bismuth(III) sulfide (Bi2S3), 2D sheet by PBEsol → electron affinity 5.37 eV
BaSb2Te4, 2D sheet, lattice fixed to that of PbSb2Te4 by vdW-DF → electron affinity 4.48 eV
Hg2WO4, sheet by AM05 → electron affinity 3.93 eV
gallium(II) sulfide (GaS), 2D sheet, lattice fixed to that of GaSe by HSE06@PBE → electron affinity 4.23 eV
InGaS2, sheet, -1.5% biaxial strain in its plane by HSE06@PBE (remark: doubtful) → electron affinity 3.94 eV
molybdenum diselenide (MoSe2), 2D sheet by PBEsol → electron affinity 3.79 eV
PbSnCl4, 2D sheet, uniaxial ε = +4% along the shortest lattice translation by r²SCAN → electron affinity 4.30 eV
Zn2PCl, 2D sheet, lattice fixed to that of Zn2PBr by PBEsol (remark: doubtful) → electron affinity 4.20 eV
hafnium diselenide (HfSe2), 2D sheet, under an in-plane biaxial strain of +0.5% by BLYP → electron affinity 5.15 eV
ordered Zn0.5Hg0.5Br2, 2D sheet by PBEsol → electron affinity 4.66 eV
bismuth(III) selenide (Bi2Se3), 2D sheet by rSCAN → electron affinity 5.09 eV
PbSnO2, 2D sheet, uniaxial strain ε_yy = +1%, y in-plane and ⊥ shortest lattice vector by MS2 → electron affinity 2.24 eV
cadmium iodide (CdI2), 2D sheet by PBEsol → electron affinity 3.84 eV
antimony triselenide (Sb2Se3), 2D sheet, under an in-plane biaxial strain of +2% by PBE → electron affinity 4.61 eV
ordered MoSe0.5S1.5, 2D sheet, under an in-plane biaxial strain of +1.6% by HSE03 (remark: doubtful) → electron affinity 3.95 eV
SnSSe, 2D sheet, uniaxial strain ε_yy = -1.5%, y in-plane and ⊥ shortest lattice vector by PBEsol+D3(BJ) (remark: doubtful) → electron affinity 5.57 eV
MoS2, sheet, on the lattice of MoSe2 by PBE → electron affinity 4.90 eV
ordered SnS1.5Se0.5, 2D sheet by HSE06 (remark: doubtful) → electron affinity 5.20 eV
molybdenum ditelluride (MoTe2), 2D sheet, under an in-plane biaxial strain of +6% by PW91 → electron affinity 4.55 eV
Ga2SeS, sheet, +1% uniaxial strain along a shortest lattice vector by revTPSS (remark: doubtful) → electron affinity 3.87 eV
VSeTe, sheet, +2% uniaxial strain along a shortest lattice vector by PBE → electron affinity 5.03 eV
WMoS3Se, 2D sheet by HSE06 (remark: doubtful) → electron affinity 4.09 eV
As2Sb2STe5, sheet by PBE (remark: doubtful) → electron affinity 4.89 eV
LiBiCl4, 2D sheet, under an in-plane biaxial strain of +1.5% by HSE06@PBE → electron affinity 4.47 eV
HfW2S3Se3, 2D sheet, under an in-plane biaxial strain of +1.5% by PBE (remark: doubtful) → electron affinity 5.38 eV
Sb2SeTe2, 2D sheet, under an in-plane biaxial strain of +2% by WC (remark: doubtful) → electron affinity 4.41 eV
arsenic (As), 2D sheet by LDA (remark: doubtful: it relaxed to a cell whose proportions differ from the given one's by over 8%) → electron affinity 3.77 eV
MgGeI4, 2D sheet by PW91 → electron affinity 3.35 eV
GeSb2SeTe3, 2D sheet by rev-vdW-DF2 (remark: doubtful) → electron affinity 4.14 eV
ZrMoS4, 2D sheet, under an in-plane biaxial strain of +1.2% by PBE → electron affinity 6.17 eV
PbBi2Te4, 2D sheet by PBE → electron affinity 4.44 eV
ordered W0.5Mo0.5S2, 2D sheet by optB88-vdW → electron affinity 4.42 eV